Computed values

[r2SCAN+rVV10] TlNdP2S7 [#14]: shortest P–S bond length = 2.00 Å, shortest Nd–S bond length = 2.88 Å, shortest Tl–S bond length = 3.21 Å
[DFT-r2SCAN] YMn2GeN [Cmcm]: shortest Mn–N bond length = 1.87 Å, shortest Mn–Ge bond length = 2.48 Å, shortest Y–N bond length = 2.61 Å
[DFT-r2SCAN] ZrPt3 [#194]: Pt–Pt nearest-neighbor distance = 2.80 Å, shortest Zr–Pt bond length = 2.84 Å
[DFT-r2SCAN] Y2Co2Ga [#71]: Co–Co nearest-neighbor distance = 2.38 Å, shortest Co–Ga bond length = 2.51 Å, shortest Y–Co bond length = 2.98 Å
[DFT-r2SCAN] Sr2ZnAl7 [#115]: Al–Al nearest-neighbor distance = 2.63 Å, shortest Zn–Al bond length = 2.65 Å, shortest Sr–Al bond length = 3.38 Å
[DFT-r2SCAN] La3Pt2Si4 [#12]: shortest Pt–Si bond length = 2.40 Å, shortest La–Si bond length = 3.22 Å
[r2SCAN+rVV10] HfTi4Te8 [#5]: shortest Ti–Te bond length = 2.69 Å, shortest Hf–Te bond length = 2.81 Å
[r2SCAN+rVV10] Cs3I2F [Cmcm]: shortest Cs–F bond length = 2.78 Å, shortest Cs–I bond length = 3.85 Å